Calculated properties

According to the learned potential PET-MAD, at its own relaxed structure and not DFT's, Mg3N2 (P6_3/mmc) has a volume in a learned potential, at its own relaxed structure of 12.42 Å³ per atom, a formation energy in a learned potential, at its own relaxed structures of -0.854 eV per atom and an energy above rivals in a learned potential, at its own relaxed structures of 69 meV per atom. In the lab, Mg3N2 (cubic, Ia-3) shows a formation enthalpy of -461 kJ/mol.

According to the learned potential PET-MAD, at its own relaxed structure and not DFT's, Nb2ScZnN4 (P6_3/mmc) has a volume in a learned potential, at its own relaxed structure of 10.97 Å³ per atom, a formation energy in a learned potential, at its own relaxed structures of -1.300 eV per atom and an energy above rivals in a learned potential, at its own relaxed structures of 39 meV per atom.

At the the learned potential PET-OMATPES, at its own relaxed structure and not DFT's level, Ni2Cu2O5 (P2_12_12) shows a volume in a learned potential, at its own relaxed structure of 9.61 Å³ per atom, a formation energy in a learned potential, at its own relaxed structures of -0.879 eV per atom and an energy above rivals in a learned potential, at its own relaxed structures of 66 meV per atom.

According to the learned potential PET-MAD, at its own relaxed structure and not DFT's, Te4S3O13 (Pm) has a volume in a learned potential, at its own relaxed structure of 15.65 Å³ per atom, a formation energy in a learned potential, at its own relaxed structures of -1.078 eV per atom and an energy above rivals in a learned potential, at its own relaxed structures of 33 meV per atom.